First-principles data

The (010) surface of Al4As3Sb (space group Cm) (8.3 Å film) was studied in PET-OMAD-S+D3(BJ) (machine-learned potential), where its surface energy per unit area equals 1.0 J m⁻². Within MACE-MPA-0 (machine-learned potential), tetragonal MoGeSi(110) (space group I4mm) (film 4.6 angstroms in thickness) is found to have a surface energy per unit area of 1.5 J m⁻². Within PET-MAD-S 1.6 (machine-learned potential), the (001) surface of Ag2Se (space group P212121) (15.4 Å film) is found to have a surface energy per unit area of 0.4 J m⁻². rutile-type OsO$_{2}$(001) (film 9.6 angstroms in thickness) was studied in DFT (PBEsol), where its surface energy per unit area equals 2.3 J m⁻².